Within SevenNet-l3i5 (machine-learned potential), Mg2PtO4 (space group #65) is found to have a formation energy of -1.79 eV/atom.